polar orthorhombic (space group No. 29) HfO2 co-substituted with Y (12.5% of cation sites) and Ge (6.25% of cation sites) plus compensating O-site vacancies (3.12% of O sites), mechanically free, single Hf26Y4Ge2O62 SQS, monodomain, long axis as 1, polarization as 3, sign of P taken from the fluorite reference by HSE06 (remark: not checked against measurements) -> piezoelectric tensor element e31 -1.23 C/m², piezoelectric tensor element e32 -0.95 C/m², piezoelectric tensor element e15 0.02 C/m², piezoelectric tensor element e24 0.63 C/m²
α-cristobalite SiO2(101) with 4.9 single silanols per nm², band of the Hf-Cl stretch of Cl bonded to Hf (mixed with the skeletal bend at Ge bonded to four O; the lower in wavenumber of 2 such; one mode per cell) at the reacting site after the step Ge-O-H* + HfCl4 → Ge-O-HfCl3* + HCl (earlier: GeCl4 binds at O-H and loses Cl as HCl, then H2O replaces the grafted group's Cl with OH, releasing HCl (three times)), 1.6 nm² cell by r2SCAN+rVV10 (remark: such values missed their lab check in r2SCAN+rVV10; the product may have lower forms; less sure, as it couples to atoms that were held) -> wave number (harmonic) 313 cm-1, harmonic wavenumber with deuterium substituted for hydrogen 309 cm-1
V-doped 2H-MoS2 (P63/mmc) with 3.12% of Mo sites substituted (5.8×10²⁰ cm⁻³), layered bulk crystal, periodic neutral dopants, pristine r2SCAN+rVV10 cell, no SOC by LAK on r2SCAN+rVV10 geometries (remark: not checked against measurements) -> valence band maximum relative to the Fermi level in the undoped crystal with the same hole density and a uniform neutralising background 0.323 eV
clean (111) face of In2O3 in the bixbyite structure, etch step *InCl2 + HCl(g) → *InCl2-Cl + H (on 1 O) (HCl splitting its H-Cl bond; once the site has reacted with 2 HCl), in-plane cell area of 1.78 nm² by RPBE//r2SCAN+rVV10 (remark: not checked against measurements; the reference surface relaxed to a lower form) -> pre-reaction adsorption energy (negative = favorable) -0.17 eV
Ge–O bond cleavage in Ge(OH)-OGeOH (a cluster model of GeO) by HCl in aqueous solution, 3 additional explicit solvent waters, etchant standard state 1 mol/L, etchant pieces together from the start, second alternative route, associative by r2SCAN-D4/SMD//B3LYP-D4 (remark: this method missed its lab check; rough, as a constrained structure stands in for a saddle) -> maximum Gibbs energy rise from the reactants or any minimum to a later transition state at 25 °C 38.7 kJ mol⁻¹
Ti-O bond scission in Ti(OSiH3)2(OH)-OSiH3 (Ti silicate cluster model) by aqueous HF in the presence of H3O⁺, 3 additional explicit water molecules, 1 M preassociated etchant, incoming ligand binds to the metal first by ωB97M-V/SMD//B3LYP-D4 (remark: this method missed its lab check; the change with temperature is unreliable; the metal has fewer neighbors than in many solids, so may react far more easily than its film; the metal may hold too few waters; ωB97M-V's barriers on metals are below measured ones; forms with a further bridge, which can be much lower, were left out) -> maximum Gibbs energy rise from the reactants or any minimum to a later transition state at 80 °C 38.0 kJ mol⁻¹, log10 of the reaction rate per bond in 1/s from the Eyring equation at 80 °C with the preassociated etchant complex at 1 M 7.2
amorphous In-Ga-Zn-O (In:Ga:Zn = 1:4:1), Ga atom (bonded to 4 O; 3.54 Å from the defect) at an O vacancy holding one H (charge +1; as H on metal; the missing O was bonded to 2 Ga and 1 Zn; nearest metals Ga at 1.7 Å, Ga at 2.2 Å, Zn at 2.7 Å, Ga at 2.9 Å and Ga at 3.5 Å) by r²SCAN (remark: such values missed their lab check; a learned potential made the glass; the sign means little, as η is near 1) -> gallium-71 quadrupolar coupling C_Q 17.2 MHz, quadrupolar asymmetry parameter ηQ 0.97
Si2N2O (amorphous, surface groups per nm²: 1.7 NH2, 3.4 OH, 3.4 NH), etch step (*O)Si(OH)3 + H2O(g) → *OH + Si(OH)4(g) (H2O breaking the last Si-O back bond, with a neighbouring group of the surface as the proton's relay; once the site has reacted with 2 H2O), reacting Si initially has O nearest neighbors at 1.62, 1.63, 1.63 and 1.68 Å and loses its bond to the one at 1.68 Å, 1.18 nm² cell by r2SCAN+rVV10 (remark: one patch of a glass that a learned potential made; one site of one small amorphous model; the saddle covers only a later part of the step; the surface is metastable, as it has a lower form; so low a frequency is only rough) -> lower bound on the imaginary frequency of the transition state 110 cm-1
beta-Ga2O3 (space group C2/m), C on O's site next to N on O's site, charge +1, at a 3-fold site of O, C1 symmetry, local vibrational mode: the 2nd highest of 2 by PBEsol at r2SCAN's lattice (remark: its lab check passed, but had no case like this; may lie within the host's longitudinal optical band) -> wave number within the harmonic approximation 804 cm-1
amorphous Ga-Zn-O with Ga:Zn = 1:1, O atom (bonded to 1 Ga and 3 Zn; 2.58 Å from the defect) at interstitial H (charge -1; as a hydroxyl; nearest metals Zn at 2.4 Å, Zn at 2.5 Å, Ga at 2.6 Å, Ga at 2.8 Å and Zn at 3.0 Å) by r²SCAN (remark: not checked against measurements; a learned potential made the glass; metals trap two of the electrons; includes a lasting rearrangement of the glass; without the cell's charged background, about 0.2 eV higher per unit of positive charge; with the core hole its sign may differ) -> O 1s binding energy shift without final-state effects, relative to the O average in the defect-free film -0.34 eV, initial-state ΔBE(O 1s) vs. the same atom without the defect -0.05 eV
antiparallel bilayer CdCl2 with AbC AcB stacking, atomic planes listed from the bottom, A/B/C for anions and a/b/c for cations by rev-vdW-DF2 with spin-orbit coupling (remark: not checked against measurements) -> Γ-point valence band edge referenced to the upper vacuum level -8.078 eV, layer 1 contribution to the VBM (layers counted from the bottom) 45 %, layer 2 contribution to the VBM (layers counted from the bottom) 55 %, zone-center conduction-band minimum (CBM) measured from the upper-surface vacuum level -4.475 eV, fraction of the CBM state localized on layer 1 from the bottom 51 %, fraction of the CBM state localized on layer 2 from the bottom 49 %
amorphous Ga-Zn-O with Ga:Zn = 2:1, Ga atom (bonded to 4 O at 1.79 to 1.92 Å) (the lower in coupling of 2 such), defect-free, melt-quenched sample 7 by HSE06 on r2SCAN geometries (remark: such values missed their lab check; a learned potential made the glass) -> gallium-71 quadrupolar coupling C_Q -21.3 MHz
gaseous InMe3(NH3), name: amminetrimethylindium by binary-encounter-Bethe (BEB) theory on G0W0 levels//ωB97X-D3(BJ) (remark: not checked against measurements) -> electron energy at which the ionization cross section peaks 72 eV
lone lead adatom on suspended monolayer 1H-MoSe2 with one oxygen dopant replacing an Se atom of the upper face by RPBE on r2SCAN+rVV10 geometries (remark: not checked against measurements; assumes that the spin changes freely) -> through-sheet diffusion barrier from above, starting at the landing site 5.25 eV, penetration barrier from below, relative to the landing site 5.17 eV
the reaction Co(CH2CHCH2)* → Co* + CH2CHCH2* on Co/Si-terminated CoSi2(110) by harmonic transition-state theory on r2SCAN+rVV10//rev-vdW-DF2 (remark: the same calculation in rev-vdW-DF2 missed its lab check on barriers) -> log10 of the forward rate constant in s⁻¹ at 200 °C 7.8, log10 of the forward rate constant in s⁻¹ at 300 °C 8.7, log10 of the forward rate constant in s⁻¹ at 400 °C 9.3, log10 of the reverse rate constant in s⁻¹ at 300 °C, per site at unit coverages 4.1
amorphous In-Ga-Zn-O (In:Ga:Zn = 2:3:1), O atom (bonded to 1 In and 2 Ga; to 2 In and 2 Ga without the defect; 2.95 Å from the defect) at an O vacancy (charge +2; the missing O was bonded to 1 In and 2 Ga; nearest metals Ga at 1.9 Å, In at 2.0 Å, Ga at 2.2 Å, In at 2.9 Å and Ga at 3.6 Å) by r²SCAN (remark: not checked against measurements; a learned potential made the glass; includes a lasting rearrangement of the glass; without the cell's charged background, about 0.2 eV higher per unit of positive charge; with the core hole its sign may differ) -> O 1s binding energy shift without final-state effects, relative to the O average in the defect-free film 0.38 eV, initial-state ΔBE(O 1s) vs. the same atom without the defect 0.30 eV